Simulation summary

VNbO4 (P2/c) / r²SCAN / net magnetization 0.3 μB/atom
Rh₃Mn₂Li (P4/mmm) / r²SCAN / net magnetization 1.3 μB/atom
ScHfCoZn (P4mm) / r2SCAN+rVV10 / net magnetization 0.2 μB/atom
NiIr₂Fe (I4̄m2), (100) surface, 5.5 Å thick film / PBEsol / net magnetization 0.8 μB/atom
Mn₃CrHf₂ (R3̄m) / PBEsol / net magnetization 0.3 μB/atom
TlPd₂Ni (P4/mmm) / SOGGA / net magnetization 0.1 μB/atom
RuAgCu2, (11-20) film, about 8 Å thick, with Mg for the outermost Ag / PBEsol / net magnetization 0.1 μB/atom
VTiO₄ (Pmma), (110) surface, 7.9 Å thick film / HSE06 / net magnetization 0.2 μB/atom
Pd₃Np (P6₃/mmc) / LDA / net magnetization 0.8 μB/atom
Ni₂Fe₃Mn (P4mm) / HSE12s / net magnetization 2.6 μB/atom
CoSb₂F₁₂ (P1̄), atomically thin sheet, 1-layer slab / GAM / net magnetization 0.2 μB/atom
HfZrVS6 (R3), sheet, 2 layers / rVV10 / net magnetization 0.1 μB/atom
MnBa₂O₄ (I4/mmm) / r2SCAN+rVV10 (remark: not the ground state) / net magnetization 0.4 μB/atom
CoIr₂Ru₂ (R3m), (112̄0) surface, 6.7 Å thick film / PBEsol / net magnetization 0.3 μB/atom
LaCoNiAs2 (I-4m2) / HSE06 / net magnetization 0.4 μB/atom
PrCu2Si2 (I4/mmm), (100) surface, 6.0 Å film / PBEsol / net magnetization 0.5 μB/atom
WFePt2 (P4/mmm), (110) surface, 3.8 Å film / HSEsol (remark: doubtful: the run may have ended in a false, metastable or unconverged electronic or spin state) / net magnetization 1.0 μB/atom
BiFePb₂O₆ (C2/m) / HSE06 (remark: not the ground state) / net magnetization 0.3 μB/atom
Fe4Co3Ni (Pmmm) / PBEsol / net magnetization 2.1 μB/atom
ReKF₆ (Fm3̄m) / PBEsol / net magnetization 0.2 μB/atom
Al₃NiMn₂ (P4/mmm), (110) surface, 3.9 Å thick film / r²SCAN / net magnetization 1.3 μB/atom
MnFrBr₃ (P6₃/mmc) / r²SCAN (remark: not the ground state) / net magnetization 1.0 μB/atom
A15 Fe (Pm3̄n) / PBEsol / net magnetization 2.0 μB/atom; vs expt.: Fe (bcc, Im-3m): saturation moment per atom 2.2 μB
Pt5In, (010) film, about 12 Å thick, with Ni for the outermost Pt / HSE06 / net magnetization 0.3 μB/atom
CuAg₂Co₂ (R3m) / vdW-DF-C09 / net magnetization 0.7 μB/atom
GaAuCr₄C₂ (P6̄m2), (112̄0) surface, 4.3 Å thick film / r²SCAN / net magnetization 0.9 μB/atom
CoRhMnTi (F4̄3m), (110) surface, 4.2 Å thick film / r²SCAN (remark: doubtful) / net magnetization 1.1 μB/atom
CmCl3 (P63/m), (0001) surface, 10.3 Å film / r²SCAN / net magnetization 1.8 μB/atom
PdCr₂Te₆ (P3̄1m), atomically thin sheet, 2L / LDA / net magnetization 0.6 μB/atom
Co₃Si (Cmcm), (110) surface, 14.2 Å thick film / PBEsol / net magnetization 0.8 μB/atom
U2Ir2In (P4/mbm) / LDA / net magnetization 0.1 μB/atom
VZnO₃ (Cmcm), (010) surface, 15.2 Å thick film / HSE06 / net magnetization 0.2 μB/atom